formula; symmetry; case; method; remark; energetic preference for the best step site over the best terrace site (positive for accumulation at steps) [eV]; ΔE_step per unit step length (Pt, terrace → step) [meV/Å]; log10 enrichment factor of the preferred step site over the preferred terrace site from dilute-limit Boltzmann statistics at 25 °C; log10 enrichment factor of the preferred step site over the preferred terrace site from dilute-limit Boltzmann statistics at 200 °C; log10 enrichment factor of the preferred step site over the preferred terrace site from dilute-limit Boltzmann statistics at 400 °C
Cu; Fm-3m, No. 225; Pt impurity on the (111) surface, unreconstructed stepped (332) surface with 11.7 Å wide terraces separated by close-packed, {111}-microfaceted B steps, one Pt every 7.6 Å along the step direction; r2SCAN+rVV10 on rescaled PBEsol geometries; "this method missed its lab check; the binding is too near zero to tell its sign"; 0.03; -4; 0.6; 0.4; 0.2